DFT results

Cu2InScO4 (P-3m1), (11-20) facet, t_film = 8.1 Å / DFT-HSE06 / electron affinity: 3.19 eV
C (R-3m), 2D sheet, 3-layer / LAK / electron affinity: 4.25 eV [observed: C (graphene, P6/mmm): electron affinity = 4.6 eV (monolayer)]
AlGaMgO4 (R3m), (11-20) facet, t_film = 6.3 Å / DFT-PBE / electron affinity: 3.67 eV
half-Heusler TiPtGe (F-43m), (110) surface, 10.5 Å film / DFT-HSE06 / electron affinity: 4.08 eV